When ordered Ga0.5Al0.5BN2 (P3m1) (-0.75% biaxial strain in the (0001) plane) is calculated with PBEsol, the volume is 8 Å³/atom. In the lab, unstrained ZnS (phase not stated) shows an electron mass of 0.28 m_e (at Γ). We ran PBEsol on ZnS (P63mc) (+0.8% biaxial strain in the (11-20) plane) and found that its mean electron effective mass is 0.17 m_e. We ran LDA on ordered Zr0.5Ti0.5NCl (Pmm2) (remark: doubtful) and found that its mean electron effective mass is 0.41 m_e. When K2TaNbO6 (P4mm) (+1% biaxial strain in the (001) plane) is calculated with revPBE (remark: doubtful), the hole mass (harmonic mean over directions) is 1.571 m_e. When K4HgAs2 (R-3m) is calculated with r²SCAN, the calculated smallest direct gap is 1.198 eV. We ran PBE+U on CsKCrO3 (Cmce) and found that its formation energy is -2.0 eV/atom. We ran SevenNet-0 (machine-learned potential) on Sn3S2Se4 (P3m1) (remark: doubtful: it includes the strain energy of another functional's geometry) and found that its formation energy is -0.3 eV/atom. When ordered CaS0.5Se0.5 (P-6m2) is calculated with LDA, the volume is 28 Å³/atom.